Simulation summary

1. an SnS-type monolayer of SnGeSSe (Ge and Se above, Sn and S below), in a form with the polar displacement along the diagonal, on its own relaxed lattice: r2SCAN (remark: not checked against measurements) energy relative to the polar form 75.39 meV per 4-atom cell
2. Janus monolayer of SnS-type PbSnS$_2$ with the SnS half above and the PbS half below, second-lowest form kept from a search in a 2×2 cell, on the polar form's lattice, space group Cmm2: r²SCAN+rVV10 (remark: not checked against measurements; only roughly relaxed, and may have returned to the polar or another known form) energy relative to the polar form 8.00 meV per 4-atom cell, magnitude of the electrostatic potential step across it 0.88 V, thickness between its outer atomic planes 2.89 Å
3. an SnS-type monolayer of SiGeTe2 (Si and Te above, Ge and Te below), in a form with no polar shift, on its own relaxed lattice: PBEsol (remark: not checked against measurements; the gap closes, so it's sensitive to the k-mesh) energy relative to the polar form 22.41 meV per 4-atom cell
4. Janus monolayer of SnS-type SnSiS$_2$ with the SiS half above and the SnS half below, paraelectric phase, fully relaxed: r2SCAN (remark: not checked against measurements; the gap closes away from the polar form, so it's sensitive to the k-mesh) energy relative to the polar form 394.06 meV per 4-atom cell
5. SnS-type GeS monolayer, at -2% biaxial strain, in a form that is relaxed from a start with the two planes slid opposite ways, and the metals close together between the chalcogens, on the polar form's lattice: LDA (remark: not checked against measurements; the gap closes, so it's sensitive to the k-mesh) energy relative to the polar form 130.09 meV per 4-atom cell
6. SnS-type SiS monolayer, in a form with the cell's two metals shifted opposite ways, on the polar form's lattice: LDA (remark: not checked against measurements; the gap closes away from the polar form, so it's sensitive to the k-mesh; the gap closes, so it's sensitive to the k-mesh) energy relative to the polar form 382.65 meV per 4-atom cell
7. an SnS-type monolayer of Ge2STe (Ge and S above, Ge and Te below), in a form that is relaxed from a start with the two planes slid opposite ways, and the metals close together between the chalcogens, on the polar form's lattice: r2SCAN (remark: not checked against measurements; the gap closes away from the polar form, so it's sensitive to the k-mesh) energy relative to the polar form -98.04 meV per 4-atom cell
8. 2D Si$_2$SeTe (SnS prototype), top Si+Se, bottom Si+Te, polar shift rotated to zigzag, polar-phase lattice parameters: r2SCAN (remark: not checked against measurements; the gap closes away from the polar form, so it's sensitive to the k-mesh) energy relative to the polar form 762.11 meV per 4-atom cell
9. Janus monolayer of SnS-type SnGeS$_2$ with the GeS half above and the SnS half below, second-lowest form kept from a search in a 2×2 cell, on the polar form's lattice, space group P1: r²SCAN+rVV10 (remark: not checked against measurements; only roughly relaxed, and may have returned to the polar or another known form) energy relative to the polar form 84.00 meV per 4-atom cell, magnitude of the electrostatic potential step across it 0.47 V, thickness between its outer atomic planes 3.18 Å
10. SnS-type SiGeSeTe monolayer with an upper Si–Te sublayer and a lower Ge–Se sublayer, in a form with the cell's two metals shifted opposite ways, on the polar form's lattice: r2SCAN (remark: not checked against measurements; the gap closes away from the polar form, so it's sensitive to the k-mesh) energy relative to the polar form 214.50 meV per 4-atom cell
11. SnS-type SnSiSeTe monolayer with an upper Si–Te sublayer and a lower Sn–Se sublayer, undistorted form, cell fixed to the polar phase: r2SCAN (remark: not checked against measurements; the gap closes away from the polar form, so it's sensitive to the k-mesh) energy relative to the polar form 258.56 meV per 4-atom cell
12. an SnS-type monolayer of SiTe, in a form with no polar shift, on the polar form's lattice: r2SCAN (remark: not checked against measurements; the gap closes away from the polar form, so it's sensitive to the k-mesh; the gap closes, so it's sensitive to the k-mesh) energy relative to the polar form 191.51 meV per 4-atom cell